Computed values

| Formula | Symmetry | System | Method | Lowest optical phonon at the zone centre (negative if imaginary) [cm⁻¹] |
|---|---|---|---|---|
| S3Sb2 | - | free-standing 2D crystal | WC | 55.16 |
| ZnSiN2 | R3m | - | DFT-PBE | 164.7 |